First-principles data

According to DFT (r2SCAN), Rh2CrSi (I4/mmm) has a shear modulus of 94.4 GPa, a Young's modulus of 249 GPa, a Poisson ratio of 0.32, a density of 9.10 g/cm³, a hydrostatic bulk modulus of 232 GPa and a universal anisotropy index of 1.6.

At the DFT (r2SCAN) level, MgCu3Zn9 (C2/m) shows a volume of 14 Å³ per atom.

According to r2SCAN+rVV10, NaAsF4 (P21/c) has a hole mass (along b) of 3.8 m_e, a hole mass (at 4° from [10−1]) of 4.3 m_e and a hole mass (along [101]) of 6.3 m_e.

According to DFT (r2SCAN), SrTi2O5 (C2) has a hole mass (along b) of 1.8 m_e and a hole mass (along c) of 13 m_e.

According to DFT (r2SCAN), Sc8SiSe4S3 (R-3m) has a volume of 19 Å³ per atom.

At the DFT (r2SCAN) level, Rb2HgO2 (I4/mmm) shows a calculated band gap of 2.6 eV.

According to r2SCAN+rVV10, the 121Sb Mössbauer spectrum of Bi2CuSbSe5 (Cmc21) has an isomer shift against InSb (Sb) of -6.21 mm/s, a quadrupole coupling (Sb) of 4.09 mm/s, a field gradient Vzz (Sb) of -9.32 ×10²¹ V/m² and a field gradient's asymmetry (Sb) of 0.10.

According to DFT (r2SCAN), Fe3Ni12Pd (P4/mmm) has a magnetic moment of 1.1 μB per atom.

According to r2SCAN+rVV10, C20H20N6NiO10 (P-1) has a nearest neighbours (O–H) of 0.98 Å, a nearest neighbours (N–H) of 1.02 Å, a nearest neighbours (C–H) of 1.07 Å, a nearest neighbours (O–N) of 1.23 Å, a nearest neighbours (C–O) of 1.26 Å and a nearest neighbours (C–N) of 1.32 Å.

At the DFT (r2SCAN) level, Zr2InN (R-3m) shows a plasma frequency of 3.90 eV, a rms Fermi velocity of 5.02 ×10⁵ m/s, a resistivity times mean free path of 17.7 ×10⁻¹⁶ Ω m², a lowest plasma frequency of 3.82 eV, a highest plasma frequency of 3.94 eV and a resistivity times mean free path along best axis of 17.5 ×10⁻¹⁶ Ω m².

According to r2SCAN+rVV10, Tl3InPu2Te6 (C2/m) has a formation energy of -0.8 eV per atom.

According to DFT (r2SCAN), ScMg3Pt4 (Pmma) has a mean Bader charge (Sc) of 1.68 e, a mean Bader charge (Mg) of 1.62 e and a mean Bader charge (Pt) of -1.64 e.